Computed values

Within ωB97M-V//ωB97X-D3(BJ), gaseous NF2 (name: nitrogen difluoride) is found to have a contribution of nitrogen 2p atomic orbitals to the molecular orbital that loses an electron on vertical ionization of 67 %, a contribution of fluorine 2p atomic orbitals to the molecular orbital that loses an electron on vertical ionization of 32 % and a r_rms (ionized orbital, vertical ionization) of 1.1 angstrom.